Pb3O4 (space group Pbam), uniaxial strain ∥ [100]: -0.5% / optB88-vdW / hole eff. mass (directional harmonic avg.) 0.535 mₑ
HfNAt (space group Pmmn) / r2SCAN+D3(BJ) / hole eff. mass (directional harmonic avg.) 0.291 mₑ / Hill shear modulus 29.71 GPa / E_Hill 72.84 GPa / νH 0.226